Calculated properties

Within transition-state theory on HSE06-D3(BJ)//r²SCAN+rVV10, MoCl5 adsorbed on a full inhibitor layer of benzoic acid (bound by PhCOOH + OH* → C7H5O2* + H2O; 3.4 per nm²), less one molecule per cell, on non-crystalline SiO₂ with 4.1 surface OH groups per square nanometer (lateral cell area: 1.45 nm²) (remark: not checked against measurements; one patch of a glass that a learned potential made; the slab has a lower form; with estimated vibrations) is found to have an Arrhenius activation energy of molecular desorption at 400 °C of 1.39 eV, a log10 of the rate constant for non-dissociative desorption in s⁻¹ at 250 °C of 5.0, a log10 of the rate constant for non-dissociative desorption in s⁻¹ at 400 °C of 8.0 and a log10 of the rate constant for non-dissociative desorption in s⁻¹ at 550 °C of 9.9.
Within r²SCAN+rVV10, (1,3-cyclohexadiene)(p-cymene)ruthenium adsorbed on clean TiN(100) (lateral cell area: 1.16 nm²) (remark: crowded by its periodic images; the adsorbed molecule has a nearly broken bond) is found to have a nearest-neighbor distance from the molecule's Ru to surface N of 2.08 angstrom, a nearest-neighbor distance from the molecule's H to surface Ti of 1.96 angstrom, a nearest-neighbor distance from the molecule's C to surface Ti of 2.55 angstrom, a maximum fractional increase in the molecule's Ru-C bond length upon adsorption of 77 % and a net QTAIM (Bader) charge of the adsorbed species of -0.70 e.
Within ωB97M-V//r²SCAN+rVV10, the reaction O-H* + InMe3 → O-InMe2* + CH4 (InMe3 = trimethylindium) at a full inhibitor layer of aniline (bound by aniline + OH* → C6H6N* + H2O; 4.2 per nm²), less one molecule per cell, on non-crystalline HfO₂ with 6.7 surface OH groups per square nanometer (lateral cell area: 1.19 nm²) (remark: not checked against measurements; one patch of a glass that a learned potential made) is found to have an apparent activation energy relative to the separated reactants of -0.37 eV, a reaction barrier from the adsorbed state of 0.51 eV, a ΔETS, inhibited minus uninhibited surface, each at its best site of 0.22 eV, an E(adsorbed products) − E(separated reactants) of -2.20 eV and a ΔE_rxn (separated reactants → separated products) of -1.98 eV.
The reaction Cu(hfac)2 → Cu(hfac)* + hfac* (Cu(hfac)2 = bis(hexafluoroacetylacetonato)copper) on bare Ru(0001) (1.57 nm² cell) was studied in r²SCAN+rVV10 (remark: this method missed its lab check on barriers; a higher saddle may lie on the way; an unconfirmed saddle), where its apparent activation energy relative to the separated reactants equals -4.52 eV.
The reaction Ru(EtCp)2 → Ru(EtCp)* + EtCp* (Ru(EtCp)2 = bis(ethylcyclopentadienyl)ruthenium) on bare Cu(110) slab (1.08 nm² surface unit cell, gas-phase pressure of 10 Pa) was studied in transition-state theory on rev-vdW-DF2//r²SCAN+rVV10 (remark: this method missed its lab check on sticking probabilities; crowded by its periodic images; the saddle covers only part of the step; with estimated vibrations), where its base-10 logarithm of the per-site net rate in s⁻¹ at 150 °C, assuming no competing reactions equals -3.0, its base-10 logarithm of the per-site net rate in s⁻¹ at 250 °C, assuming no competing reactions equals -2.6, its base-10 logarithm of the per-site net rate in s⁻¹ at 350 °C, assuming no competing reactions equals -2.3 and its base-10 logarithm of the per-site net rate in s⁻¹ at 450 °C, assuming no competing reactions equals -2.8.
Within RPBE//r²SCAN+rVV10, the reaction C4H12NSi* + H2 → C4H13NSi + H* at a full inhibitor layer of bis(dimethylamino)dimethylsilane (bound by SiMe2(NMe2)2 + H* → SiC4H12N* + C2H7N; 1.9 per nm²) on amorphous-like RuO₂ layer on Ru(0001) with 3.8 surface OH per nm² (modelling Ru's native oxide) (lateral cell area: 1.57 nm²) (remark: r2SCAN+rVV10 missed its lab check on layers' densities and losses; its electronic state is in doubt; one patch of a glass that a learned potential made; the reference surface relaxed to a lower form) is found to have a reaction barrier from the adsorbed state of 2.23 eV, an apparent activation energy relative to the separated reactants of 2.28 eV, an E(adsorbed products) − E(separated reactants) of 0.46 eV, a ΔE_rxn (separated reactants → separated products) of 0.51 eV, a net reaction energy with reactants and products at infinite separation and the surface annealed of 0.22 eV and a desorption energy of the gaseous by-product of 0.05 eV.
Within transition-state theory on rev-vdW-DF2//r²SCAN+rVV10, AlCl3 adsorbed on a full inhibitor layer of butanethiol (bound by BuSH → C4H9S* + ½ H2; 5.9 per nm²), less one molecule per cell, on bare Mo(110) slab (1.54 nm² surface unit cell, gas-phase pressure of 10 Pa) (remark: not checked against measurements; it binds more strongly between the inhibitors; with estimated vibrations) is found to have a log10 of the equilibrium fractional coverage by the intact molecule at 250 °C, ignoring reactions of -8.9.
The reaction N-H* + Ru(EtCp)2 → N-Ru(EtCp)* + EtCpH (Ru(EtCp)2 = bis(ethylcyclopentadienyl)ruthenium) on θ-TaN(0001) with a complete NH layer occupying the sites of the next N layer (lateral cell area: 0.89 nm²) was studied in r²SCAN+rVV10, where its final-state (FS) bond length of the new Ru–N bond equals 1.82 angstrom.
The reaction Ru(tmm)(CO)3 → Ru(tmm)(CO)2* + CO (Ru(tmm)(CO)3 = tricarbonyl(trimethylenemethane)ruthenium) on Si(100)-(2×1), with one Cl on each dimer atom (1.18 nm² cell, gas at 10 Pa) was studied in transition-state theory on optB88-vdW//r²SCAN+rVV10 (remark: not checked against measurements), where its Arrhenius activation energy for product desorption into the gas phase at 250 °C equals 0.11 eV and its log10 of the first-order rate constant for desorption of the gaseous product in s⁻¹ at 250 °C equals 12.3.
Within rev-vdW-DF2//r²SCAN+rVV10, the reaction HfCl4 → HfCl3* + Cl* at a full inhibitor layer of CF3C2H4SH (bound by CF3C2H4SH → C3H4SF3* + ½ H2; 6.1 per nm²) on bare W(110) slab (lateral cell area: 1.48 nm²) (remark: not checked against measurements; a higher saddle may lie on the way; an inhibitor lifts off the surface, over an unknown barrier; from a constrained structure, not a true saddle; includes a rearrangement of the surface; the inhibitors move aside, over an unknown barrier; the top may be a constrained point on the way into the layer) is found to have an apparent activation energy relative to the separated reactants of 2.84 eV and a ΔETS, inhibited minus uninhibited surface, each at its best site of 5.46 eV.
Tetrakis(dimethylamido)hafnium adsorbed on a full inhibitor layer of pyridine (bound by pyridine → C5H4N* + H*; 2.0 per nm²) on amorphous MoO₃, OH coverage 4.1 nm⁻² (native MoOx model) (1.46 nm² surface unit cell, gas-phase pressure of 10 Pa) was studied in transition-state theory on rev-vdW-DF2//r²SCAN+rVV10 (remark: not checked against measurements; one patch of a glass that a learned potential made; with estimated vibrations), where its log10 of the equilibrium fractional coverage by the intact molecule at 250 °C, ignoring reactions equals -7.2.
Within HSE06-D3(BJ)//r²SCAN+rVV10, bis(cyclopentadienyl)ruthenium adsorbed on β-Si₃N₄(0001) surface terminated with 6.0 Si-H and 6.0 NH groups per nm² (lateral cell area: 1.50 nm²) (remark: not checked against measurements) is found to have an energy change on adsorption of the intact molecule (negative if bound) of -0.77 eV.
The reaction O-H* + RuO4 → O-RuO3(OH)* on non-crystalline Al₂O₃ with 7.2 surface OH groups per square nanometer (lateral cell area: 1.11 nm²) was studied in optB88-vdW//r²SCAN+rVV10 (remark: not checked against measurements; one patch of a glass that a learned potential made; the slab has a lower form), where its E(adsorbed products) − E(separated reactants) equals -0.36 eV.
Within transition-state theory on rev-vdW-DF2//r²SCAN+rVV10, the reaction [C4H9S]* + Ru(EtCp)2 → EtCp* + [C4H9S]Ru(EtCp) (Ru(EtCp)2 = bis(ethylcyclopentadienyl)ruthenium) at a full inhibitor layer of butanethiol (bound by BuSH + OH* → C4H9S* + H2O; 5.5 per nm²), less one molecule per cell, on OH-terminated wurtzite ZnO(0001) with a bridging hydroxyl density of 5.6 nm⁻² (1.44 nm² surface unit cell, gas-phase pressure of 10 Pa) (remark: not checked against measurements; from a constrained structure, not a true saddle; the polar slab has an unscreened field; with estimated vibrations) is found to have a log10 k_fwd (k_fwd in s⁻¹, adsorbed reactant) at 250 °C of -41.6.
Within transition-state theory on HSE06-D3(BJ)//r²SCAN+rVV10, the reaction O-H* + MoO2Cl2 → O-MoO2Cl* + HCl at a full inhibitor layer of (dimethylamino)trimethylsilane (bound by SiMe3(NMe2) + H* → SiC3H9* + C2H7N; 3.3 per nm²), less one molecule per cell, on Si₀.₅Ge₀.₅(100) surface with each dimer's Si bearing OH and its Ge bearing H, on alternate sides of the dimer row (1.22 nm² surface unit cell, gas-phase pressure of 10 Pa) (remark: not checked against measurements; one random arrangement of the alloy; with estimated vibrations) is found to have a base-10 logarithm of the per-site net rate in s⁻¹ at 250 °C, assuming no competing reactions of 1.5, a base-10 logarithm of the per-site net rate in s⁻¹ at 400 °C, assuming no competing reactions of 1.0 and a base-10 logarithm of the per-site net rate in s⁻¹ at 550 °C, assuming no competing reactions of 0.7.
Within transition-state theory on optB88-vdW//r²SCAN+rVV10, (cyclopentadienyl)tris(dimethylamido)hafnium adsorbed on hydroxylated rutile SnO₂(110) (4.7 terminal and 4.7 bridging OH per nm²) (1.29 nm² surface unit cell, gas-phase pressure of 10 Pa) (remark: not checked against measurements; an electron probably moves on adsorption; sensitive to the slab's thickness) is found to have a log10 of the equilibrium fractional coverage by the intact molecule at 250 °C, ignoring reactions of -4.8.